DFT results

| compound | space group | case | method | remark | Fermi contact term of the ¹¹⁹Sn hyperfine interaction [MHz] | axial component b of the tin-119 hyperfine tensor (A∥ = A_iso + 2b) [MHz] |
|---|---|---|---|---|---|---|
| rutile tin dioxide | P4₂/mnm | magnesium-for-tin substitution, charge -1, spin 1/2, about Cs symmetry, nucleus: Sn with 6 O at 2.01 to 2.08 Å, 4.66 Å from the atom with the most spin | r2SCAN on HSE06 geometries | the isotropic part lacks core polarization | 30.1 | 0.48 |